Simulation summary

cubic MgBa2SeO6 (#225), (110) face, slab thickness = 5.6 Å by r²SCAN -> electron affinity 3.6 eV
trigonal In4N3As (#156), (11-20) face, slab thickness = 5.5 Å by PBEsol+D3(BJ) -> electron affinity 4.7 eV
monoclinic ordered ZrSe1.5Te0.5 (#8), two-dimensional (2D) nanosheet, 1 monolayer by r²SCAN+D3(BJ) -> electron affinity 5.1 eV
monoclinic CoSBr (#12), two-dimensional (2D) nanosheet, layer count 2 by LDA -> electron affinity 5.2 eV
trigonal RhNaS2 (#164), (10-10) face, slab thickness = 9.3 Å by WC -> electron affinity 4.6 eV
orthorhombic CsMnO4 (Pnma), (001) surface, 7.9 Å film by SG4 -> electron affinity 4.6 eV
ZnBaGe, (11-20) slab, thickness t ≈ 9 Å by optB88-vdW -> electron affinity 2.6 eV
tetragonal ordered Rb0.5K0.5Br0.5I0.5 (#123), (110) face, slab thickness = 10.4 Å by r²SCAN -> electron affinity 1.2 eV
LaBiO2Se (P21/m), (010) surface, 4.1 Å film by r²SCAN -> electron affinity 2.0 eV
orthorhombic InLaPo2 (#38), (010) face, slab thickness = 8.9 Å by vdW-DF -> electron affinity 3.7 eV
Lu2CAt2 (P-3m1), sheet, 1 layer by rVV10 -> electron affinity 4.3 eV
tetragonal CdNaPS4 (#82), (100) face, slab thickness = 12.8 Å by HSE06 -> electron affinity 3.1 eV